Computed values

At the r2SCAN level, Al₃Rh₅ (Cmmm, no. 65) shows a distance from aluminum to the furthest atom in its first coordination sphere of 3.205 angstrom.
According to SevenNet-0+D3(BJ) (machine-learned potential), CO₂ (Pnma, no. 62) has a formation enthalpy of -1.36 eV per atom.
According to HSE06, hexagonal close-packed Rh (remark: doubtful) has a mean Fermi velocity ⟨vF⟩ of 6.292 10⁵ m/s.
At the B3LYP level, MoS₃ (Pnma, no. 62) (+2.4% (001) biaxial strain, out-of-plane dimension fixed) shows a calculated Eg^dir of 2.390 eV.
According to vdW-DF2, RuCuBr₆ (C2/m, no. 12) (remark: doubtful: it includes the strain energy of another functional's geometry) has a formation enthalpy of -0.51 eV per atom.
According to r2SCAN0, CsNa2Bi (Fm-3m) has a calculated Eg of 1.59 eV.
At the HSE06 level, ZnMg₃CsPAs₂ (Pmm2, no. 25) shows a formation enthalpy of -0.68 eV per atom.
At the r2SCAN level, C₁₂H₁₀Cl₂ZnN₂O₄ (P-1, no. 2) (remark: doubtful) shows a directionally averaged hole effective mass (harmonic mean) of 1.528 m_0.
According to GFN1-xTB (tight binding), Pd8Tl (I4/mmm) has a stiffness matrix element C44 of 34.03 GPa, a Hill-averaged Poisson ratio of 0.416, a polycrystalline longitudinal elastic wave velocity vl of 3.569 km/s, a transverse wave speed cT in a polycrystalline solid of 1.351 km/s and a Debye temperature from elastic wave velocities of 179.2 K.
According to vdW-DF2, Hf2VS2Se4 (Cm) has a calculated Eg of 0.00 eV.
According to HSE03, Ni2CuSn (Fm-3m) (+2% uniaxial strain along [110]) has a calculated Eg of 0.00 eV.
At the HSE06+D3(BJ) level, C8H9N3O2Se2 (P-1) (on the lattice of C8H9N3O2S2) shows a calculated Eg of 3.30 eV.
At the RPA@r2SCAN level, AlHgZr₂ (P4/mmm, no. 123) shows a formation enthalpy of -0.38 eV per atom.
According to PBEsol, CoRu₃NbTi₃ (P4mm, no. 99) has a bulk modulus of 222 GPa.
According to rev-vdW-DF2, WV2MoSe8 (Cm) (-1.6% biaxial strain in the (100) plane) has a V/N of 19.6 Å³/atom.
According to PBEsol, Ga₄NAs₃ (Cm, no. 8) ([010], [100] shear strain component = +0.75%) has a density of states within about 0.2 eV of the Fermi energy of 0.061 states/eV per atom, an E(ε) − E(0) of 0.129 meV/atom and a σ_shear of 0.283 GPa.